Calculated properties

When Ag2S3 [Fdd2] is calculated with DFT-LDA (remark: doubtful: it relaxed to a cell whose proportions differ from the given one's by over 8%), the formation energy per atom is -0.10 eV atom⁻¹.
We ran rMS-RPBEl on Pu3Ge [P4mm, no. 99] (remark: doubtful: it includes the strain energy of another functional's geometry) and found that its formation energy per atom is -0.59 eV atom⁻¹.
We ran TM on TaNbMn2Ni4 [P4/mmm, no. 123] and found that its DOS near E_F (about ±0.2 eV) is 0.695 states/eV per atom, its spin polarization P close to the Fermi level is -42.79 % and its maximum local spin moment is 2.514 μ_B.
We ran PBEsol+U on Zr2SiGeO8 [I-4m2] and found that its calculated E_g^dir is 4.912 eV.